SrZnSi in P63/mmc, neutral C interstitial, 24-atom cell, from the pure elements
functional: r2SCAN+SOC
E_form: 2.46 eV

In5As3S3 in Pm, neutral As vacancy (site 2 of 2), 33-atom cell, from the pure elements
functional: DFT-HSE06
remark: doubtful: it includes the strain energy of another functional's geometry
E_form: 2.88 eV

CaPb3Zr4O12 in P1, neutral Zr vacancy (site 2 of 4), 40-atom cell, from the pure elements
functional: DFT (LDA)
remark: doubtful: it includes the strain energy of another functional's geometry
E_form: 13.34 eV

Ca2 Ir3 Ti1 in P63/mmc, V_Ti⁰ center, 36-atom cell, from the pure elements
functional: PET-OMAD-S (machine-learned potential)
E_form: 3.42 eV

Al3 As2 Ga1 Sb2 in R3m, Sb_As⁰ center (next to 4 Al), 32-atom cell, from the pure elements
functional: SG4
E_form: 0.59 eV

Se5 Te1 Y4 in C2/m, F_i⁰ center, 30-atom cell, from the pure elements
functional: DFT-r2SCAN
E_form: -2.46 eV

Pt1 Rh1 Y1 in Imma, Y_Pt⁰ center, 36-atom cell, from the pure elements
functional: PET-OMat-S (machine-learned potential)
E_form: 1.88 eV

As1 Ba1 Cu1 in P213, V_Cu⁰ center, 24-atom cell, from the pure elements
functional: DFT-HSE06
remark: doubtful: it includes the strain energy of another functional's geometry
E_form: 1.19 eV

Cd1 In2 Se1 Te3 in P1, V_In⁰ center (site 1 of 2), 35-atom cell, from the pure elements
functional: PET-OMat-S (machine-learned potential)
E_form: 2.82 eV

GdAl2Si2 in P-3m1, neutral Al vacancy, 30-atom cell, from the pure elements
functional: MACE-MPA-0 (machine-learned potential)
E_form: 1.41 eV

Ca2Au3Zn4Al in P-4m2, neutral Zn vacancy (site 3 of 3), 30-atom cell, from the pure elements
functional: DFT-r2SCAN
E_form: 0.76 eV

Cu3 Ta1 Zn2 in P4/mmm, Cu_Ta⁰ center, 24-atom cell, from the pure elements
functional: DFT-r2SCAN
remark: doubtful
E_form: 0.93 eV

Sn5GeSi4 in Cm, neutral Ge-on-Si antisite (next to 4 Sn), 30-atom cell, from the pure elements
functional: DFT-r2SCAN
E_form: -0.22 eV

Ag1 Mg2 Y1 in Cmcm, V_Mg⁰ center, 32-atom cell, from the pure elements
functional: DFT-r2SCAN
E_form: 1.56 eV

Ca2 Ga1 In3 Zn4 in P-4m2, Ga_In⁰ center (5-fold site), 30-atom cell, from the pure elements
functional: DFT-r2SCAN
E_form: -0.23 eV

Co1 Ge2 Ru1 Sr1 in I-4m2, Ru_i⁰ center, 25-atom cell, from the pure elements
functional: MACE-MPA-0 (machine-learned potential)
E_form: 2.16 eV

Ga6N5P in R3, neutral P-on-Ga antisite (site 4 of 4), 24-atom cell, from the pure elements
functional: DFT-HSE06
remark: doubtful: it includes the strain energy of another functional's geometry
E_form: 3.95 eV

Cd5 Mg1 Te6 in P2, Cd_Te⁰ center (next to 4 Cd), 24-atom cell, from the pure elements
functional: DFT-HSE06
remark: doubtful: it includes the strain energy of another functional's geometry
E_form: 3.36 eV

Al2 C3 Mo2 Ti3 in R3m, V_Ti⁰ center (site 2 of 3), 40-atom cell, from the pure elements
functional: DFT-PBEsol
E_form: 5.32 eV

La5 Mg6 Sr1 in C2/m, V_Mg⁰ center (next to 6 La, 6 Mg and 2 Sr), 24-atom cell, from the pure elements
functional: DFT-PBEsol
E_form: 1.18 eV

Ag9Al2Sn in P4/mmm, neutral Ag vacancy (site 2 of 4), 24-atom cell, from the pure elements
functional: DFT-PBEsol
E_form: 0.93 eV

TiPtNi3Al5 in P1, neutral Ni vacancy (next to 8 Al, 2 Ni and 2 Pt), 30-atom cell, from the pure elements
functional: DFT-HSE06
remark: doubtful: it includes the strain energy of another functional's geometry
E_form: 1.27 eV

Al3 Cu1 Ga4 La2 in P-4m2, V_La⁰ center, 30-atom cell, from the pure elements
functional: DFT-r2SCAN
E_form: 3.74 eV

Br1 H1 Na2 O1 in P21/m, V_Br⁰ center, 30-atom cell, from the pure elements
functional: optB88-vdW
remark: doubtful: it includes the strain energy of another functional's geometry
E_form: 4.83 eV

Mn1 O3 Zn2 in Cc, V_Mn⁰ center, 36-atom cell, from the pure elements
functional: DFT-PBEsol
remark: doubtful: it relaxed to a cell whose proportions differ from the given one's by over 8%
E_form: 2.43 eV

Nb1 Sc2 Zn1 in P4/mmm, Nb_Sc⁰ center, 32-atom cell, from the pure elements
functional: DFT-r2SCAN
E_form: 0.58 eV

Cr3 W1 in Fm-3m, O_i⁰ center, 32-atom cell, W-rich
functional: DFT-HSE06
remark: doubtful: it includes the strain energy of another functional's geometry
E_form: -0.44 eV

As1 Cu2 K4 Sb1 in Amm2, As_Cu⁰ center, 32-atom cell, from the pure elements
functional: DFT-PBEsol
E_form: 0.08 eV

LaPd4B in P6/mmm, neutral Pd-on-La antisite (6-fold site), 36-atom cell, from the pure elements
functional: PET-MAD-S 1.6 (machine-learned potential)
E_form: 3.94 eV

PuI3 in Cmcm, neutral Pu vacancy, 24-atom cell, Pu-rich
functional: SevenNet-l3i5 (machine-learned potential)
remark: doubtful: it includes the strain energy of another functional's geometry
E_form: 5.30 eV

Ga2 In3 N5 in Cm, V_In⁰ center (site 3 of 3), 30-atom cell, from the pure elements
functional: DFT-PBEsol
E_form: 6.16 eV

Al1 Ga8 Pd6 in R-3, V_Ga⁰ center (6-fold site), 30-atom cell, from the pure elements
functional: PET-MAD-S 1.6 (machine-learned potential)
E_form: 1.48 eV